Computed values

According to PBEsol ΔSCF on r2SCAN+rVV10 geometries, an S atom (in Cl2OS; bonded to O and 2 Cl, and to C of the surface) of reacted SOCl2 (turned into CH3Cl2OS (with CH3 from the slab, on Si)) on silylated SiO2 (α-cristobalite, (101) face) with 2.4 –OSi(CH₃)₃ and 2.4 residual OH per nm² (0.61 nm⁻² coverage) (remark: its lab check passed, but had no case like this; one of several forms of this termination; other products may be lower; less sure, as electrons probably drifted into a level that the hole pulls down) has a S 2p3/2 BE (vs. E_vac of the adsorbate-free surface, one-point calibration to experiment) of 171.48 eV.
At the PBEsol ΔSCF on r2SCAN+rVV10 geometries level, a surface S atom (bonded to Ge, and to Hf of the adsorbate; accepting an H bond from S; 0.1 Å below the adsorbate-free surface's top heavy atom) beside the adsorbed product of the step S-H* + HfCl4 → S-HfCl3* + HCl on germanium (100) surface (2×1) whose dimers each carry one hydrogen atom and one SH group, with all the groups on the same side of the row (0.78 nm⁻² coverage) (remark: its lab check passed, but had no case like this; the product may have lower forms) shows a S 2p3/2 BE (vs. E_vac of the adsorbate-free surface, one-point calibration to experiment) of 166.32 eV.